Computed values

Cd2ZnS3 in Imm2, No. 44
functional: HSE06@PBE
calculated direct gap Eg,dir: 2.163 eV

TlBr, sheet, +0.8% biaxial strain in its plane
functional: HSE06@PBE
calculated direct gap Eg,dir: 3.829 eV

Sr2HfPbO6 in P4/mmm, No. 123
functional: revPBE
calculated direct gap Eg,dir: 1.302 eV

CuInP2Se6 in P-31c, No. 163, +1.5% biaxial strain in the (0001) plane
functional: r2SCAN0
remark: doubtful: the step to a band edge, which was taken from another method's bands, may not hold here
calculated direct gap Eg,dir: 2.033 eV